Calculated properties

| crystal | space group | functional | maximum long-time d-shell magnetic moment in the paramagnetic phase [μB] | max. d-shell μ_inst [μB] | ratio of the quasiparticle effective mass to the band mass |
|---|---|---|---|---|---|
| orthorhombic Al2 Co3 Ir2 Pt1 | Pmmm | PBEsol+DMFT | 0.754 | 1.610 | 1.809 |